When the (N_O–V_In) defect complex in bixbyite In2O3 (spin-1 defect with charge 0, at the indium site surrounded by 6 oxygen atoms at an average of 2.19 Å, symmetry close to C1) is calculated with DD-PBE0 on HSE06 geometries, the total indium spin population is 0.08 electrons, the total nitrogen spin population is 1.20 electrons and the total oxygen spin population is 0.71 electrons.